Compound  Symmetry  Theory  Remark  Average electron effective mass [m₀]
KLi2Sb  Amm2  WC  -  0.20
Sr2AsBr  R-3m  vdW-DF-cx  doubtful  0.42
Ba$_3$OS$_2$  P$\bar{3}$m1  GGA-PBEsol  -  0.45
Lu$_2$GeMoO$_8$  I$\bar{4}$  GGA-PBEsol  -  2.80
AgGaSTe  I2$_1$2$_1$2$_1$  r²SCAN  -  0.13
magnesium zinc phosphide MgZn$_2$P$_2$  P$\bar{3}$m1  HLE17  -  0.24
In$_3$AlAs$_3$Sb  Pmm2  r²SCAN  doubtful: the gap is so narrow that the bands may be inverted  0.03
Ag$_2$ScGaSSe$_3$  P1  r²SCAN-L  doubtful  0.91